## 4H-Ge, substitutional P dopant (P_Ge) (site 1 of 2), sublattice concentration 1/32
GGA-PBE results
remark: doubtful
substitution energy: 0.31 eV

## AlGaIn2N4 (Cm, monoclinic)
PET-OMat-S (machine-learned potential) results
V/N: 13.5 Å3/atom